[r2SCAN] Sr2EuP2O8 (R-3m, #166): fully spin-polarised energy range at the top of the valence band = 5.01 eV, opposite-spin conduction band edge above the CBM = 0.29 eV